First-principles data

## MoCo2B4 [Immm], (100) top surface, current in that plane and perpendicular to [010], single crystal with fully diffuse surfaces
r2SCAN + a Boltzmann size-effect model results
remark: not checked against measurements; its bulk resistivity comes from a calculation that missed its lab check
electrical resistivity at T = 295 K for a square cross-section interconnect line with 5 nm width: 65.3 μΩ·cm
electrical resistivity at T = 295 K for a square cross-section interconnect line with 10 nm width: 40.4 μΩ·cm
electrical resistivity at T = 295 K for a square cross-section interconnect line with 20 nm width: 27.6 μΩ·cm

## Al<sub>4</sub>AsSb<sub>3</sub> [P-43m, #215], Sr replacing Al, chemically ordered alloy, elemental reservoirs (Δμ<sub>i</sub> = 0 for all species)
rev-vdW-DF2 with HSE06 band edges results
remark: not converged with the cell's size; not checked against measurements
defect formation energy at mid-gap: 0.65 eV
thermodynamically stable charge state at E<sub>F</sub> = E<sub>VBM</sub> + E<sub>g</sub>/2: -1 e